Computed values

Ga6N5P (P3m1); GGA-PBEsol; bulk modulus K: 156 GPa
monoclinic In4NPAs2 (Pm); GGA-PBE; bulk modulus K: 60 GPa
AuCu3-type ScIn3 (Pm-3m); GGA-PBEsol; bulk modulus K: 65 GPa
cubic PbZrO3 (Pm-3m); rVV10; bulk modulus K: 158 GPa; vs measured: PbZrO3 (orthorhombic (I), Pbam): bulk modulus = 154 GPa (K0' fixed at 4, Birch-Murnaghan fit, X-ray diffraction)